First-principles data

Bi2AgNaS4 (C2/m) (element: Ag) was studied in PBEsol, harmonic, where its single-axis r.m.s. vibration amplitude of silver at 298 K calculated with the PBEsol functional equals 0.159 Å.